DFT-PBEsol run on Zr2SSeTe2 (space group Pmm2, no. 25) finished: theoretical band gap = 0.00 eV
DFT-PBEsol run on anti-Ruddlesden–Popper Ca4As2O (space group I4/mmm, no. 139), -1.5% biaxial strain in the (100) plane finished: directionally averaged hole effective mass (harmonic mean) = 0.341 m_0, E_strained − E_unstrained = 4.995 meV atom⁻¹, ⟨σ∥⟩ (tension positive) = -2.368 GPa
EAM (force field) run on MoAu4 intermetallic (space group C2/m, no. 12), +2% biaxial strain in the (010) plane finished: volume = 17.3 A^3/atom
DFT-r2SCAN run on rubidium iron fluoride RbFeF6 (space group R-3m, no. 166) finished: directionally averaged hole effective mass (harmonic mean) = 4.104 m_0, shear modulus (VRH average) = 7.71 GPa, E_VRH = 20.63 GPa, C11 = 42.64 GPa, C12 = 16.49 GPa, C13 = 6.47 GPa
vdW-DF-C09 run on mercury cadmium sulfide Hg3Cd2S5 (space group R3m, no. 160) finished: theoretical band gap = 0.22 eV
SevenNet-l3i5 (machine-learned potential) run on ZrPb2 intermetallic (space group Fddd, no. 70) finished: enthalpy of formation = -0.14 eV atom⁻¹
DFT (LDA) run on FeRhPd2 intermetallic (space group P4/mmm, no. 123), spins parallel finished: magnetic moment = 1.05 μB per atom
optB86b-vdW run on plutonium disilicide (space group Cmmm, no. 65) finished: magnetic moment = 0.00 μB per atom
WC run on palladium nickel boride PdNi2B (space group Cmcm, no. 63), +0.5% biaxial strain in the (001) plane finished: density of electronic states g(E) within roughly 0.2 eV on either side of the Fermi level = 0.650 states/eV per atom
MACE-MPA-0 (machine-learned potential) run on calcium magnesium zinc selenide CaMgZn2Se4 (space group Imm2, no. 44) finished: enthalpy of formation = -1.05 eV atom⁻¹
r2SCAN+SOC run on In2PSb (space group P3m1) finished: enthalpy of formation = -0.24 eV atom⁻¹
r2SCAN-L run on Hf2Mn3Ga intermetallic (space group R-3m, no. 166) finished: enthalpy of formation = -0.28 eV atom⁻¹
DFT-PBEsol run on hexagonal Fe3Ge, -2.4% biaxial strain in the (0001) plane finished: strain perpendicular to the (0001) plane = 1.608 %
BEEF-vdW run on Si7C5Ge2 (space group R3m, no. 160), at 4 GPa finished: density of electronic states g(E) within roughly 0.4 eV on either side of the Fermi level = 0.178 states/eV per atom
DFT-r2SCAN run on SnSO3 (space group P21/m, no. 11) finished: crystallographic density Dx = 4.190 g/cm³, average nearest-neighbour interatomic distance = 1.679 Å, lattice parameter a = 4.621 Å, b lattice parameter = 5.415 Å, unit-cell edge length c = 6.614 Å, average of the 9 shortest interatomic distances from the Sn site = 2.873 Å
DFT-r2SCAN run on Cd4ZnO5 (space group R3m), at 4 GPa finished: lattice parameter a = 3.452 Å, unit-cell edge length c = 43.61 Å, crystallographic density Dx = 6.587 g/cm³, average nearest-neighbour interatomic distance = 2.104 Å, distance from cadmium to the closest atom in its first coordination shell = 2.160 Å, largest Cd–ligand distance in the first coordination shell = 2.183 Å
HSE06+D3(BJ) run on hafnium niobium tin sulfide Hf2NbSnS8 (space group P2/m, no. 10), +2% uniaxial strain along [001] finished: theoretical band gap = 0.00 eV
r2SCAN+rVV10 run on Pt2NiCoAl6 (space group P3m1) finished: density of electronic states g(E) within roughly 0.2 eV on either side of the Fermi level = 0.335 states/eV per atom
DFT-r2SCAN run on TaTi2S2Se4 (space group Cm, no. 8), on the lattice of TaSn2S2Se4 finished: density of electronic states g(E) within roughly 0.2 eV on either side of the Fermi level = 0.458 states/eV per atom, spin polarisation near the Fermi level = 97.42 %, largest on-site spin moment = 0.422 Bohr magnetons
DFT (LDA) run on nickel gold telluride Ni2AuTe6 (space group P-31m, no. 162) finished: density of electronic states g(E) within roughly 0.2 eV on either side of the Fermi level = 0.513 states/eV per atom
DFT-r2SCAN run on Rb2VSeCl5 (space group I4mm) (remark: doubtful) finished: electron effective mass = 2.95 m_0
DFT-r2SCAN run on indium scandium zinc oxide InScZnO4 (space group R3m, no. 160), -2% biaxial strain in the (0001) plane finished: theoretical minimum direct band gap = 2.340 eV
PET-OMat-S (machine-learned potential) run on Nb2CoRu3 intermetallic (space group Cmmm, no. 65) finished: softest optical mode frequency at q = 0 (negative if unstable) = 98.89 1/cm
DFT-HSE06 run on zirconium titanium oxide ZrTi3O8 (space group Pm, no. 6), -1.2% uniaxial strain along [010] finished: theoretical band gap = 4.21 eV